Simulation summary

## Pb4Cd2S3Se3 (C2/m), +2.25% [010] uniaxial strain
DFT-LDA results
mean atomic volume: 24.3 A^3/atom

## CaLaIrCu (Amm2)
HSE06 hybrid DFT results
heat of formation: -0.43 eV atom⁻¹

## LaYLuAlO6 (R3)
r2SCAN+D3(BJ) results
average ε∞: 4.200
isotropically averaged refractive index n(λ → ∞): 2.050
optical anisotropy Δn (ne − no): -0.103

## AlIn3P3Sb (Pm)
PET-MAD-S 1.6 (machine-learned potential) results
remark: without LO-TO splitting
highest optical phonon frequency at Γ: 412 cm-1

## ZrVB4 (P6/mmm), (2,2) superlattice
r2SCAN meta-GGA results
electronic DOS in a window of about ±0.4 eV centered on the Fermi energy: 0.255 states/eV per atom

## SnGe (P-3m1)
optB88-vdW results
mean atomic volume: 30.9 A^3/atom

## SrNiGe3 (I4mm)
r2SCAN+rVV10 results
electronic DOS in a window of about ±0.2 eV centered on the Fermi energy: 0.319 states/eV per atom

## Ta2TiN3 (Cm)
PET-OMAD-S (machine-learned potential) results
heat of formation: -1.49 eV atom⁻¹